Calculated properties

We ran hybrid DFT (HSE06) on La2(CN2)F4 in R-3m and found that its theoretical electronic band gap is 4.93 eV.
We ran DFT (r2SCAN) on LiSrSnSi in Cmcm and found that its E_form is -0.49 eV atom⁻¹.